Calculated properties

[r2SCAN] ScRh3B (Pm-3m): magnetization M = 0.00 μB per atom
[HSE06] Zn3Be2Te4Se (C2): magnetization M = 0.00 μB per atom